Computed values

Cu2BiSbS2F4 [Amm2, no. 38] by rSCAN (remark: doubtful: it includes the strain energy of another functional's geometry) → E_mix (ref. CuBiSF2 and CuSbSF2, both Cmcm) 7.206 meV atom⁻¹